Simulation summary

crystal & system & functional & remark & result \\
\hline
hydrogenated amorphous carbon (a-C:H) with 36% H (modelled as C96H54) & reaction C=C + H2O → C(OH)-CH of one molecule with one C=C bond, at one 1.34 Å bond picked for a low transition state, with the attacked C bonded to 3 C, and the double bond's other C to 1 H and 2 C at angles of 116° and 128° to the bond & r2SCAN+rVV10 & this method missed its lab check on reaction energies; the glass is a bond-switching model & ΔE_rxn (vs. free molecule + empty glass, negative = favourable) -0.58 eV \\
O_i defect in amorphous In-Ga oxide, cation ratio In:Ga = 1:2 & peroxide dumbbell when relaxed at charge 0, O–Ga 2.00 Å and O–In 2.27 Å at one end, O–Ga 1.91/2.02 Å at the other & HSE06 hybrid DFT & a learned potential made the glass; not checked against measurements, and a related check on crystals missed; one site in one model & transition level (0/-2) above E_v 1.84 eV \\
amorphous In-Ga-Zn oxide (In:Ga:Zn = 1:3:6) & Zn atom (bonded to 4 O at 1.93 to 2.07 Å), defect-free, quenched sample 4 & HSE06 on r2SCAN geometries & such values missed their lab check; a learned potential made the glass & ⁶⁷Zn quadrupolar coupling constant C_Q 16.4 MHz \\
wurtzite AlN co-doped with Zn (16.7% of cation sites) and Ge (16.7% of cation sites) & zero external stress, random alloy modelled by one Al32Zn8Ge8N48 SQS & DFT-LDA & the same calculation in r2SCAN+rVV10 missed its lab check & ion-clamped dielectric constant perpendicular to c 4.99; ε_∞ parallel to c 5.21 \\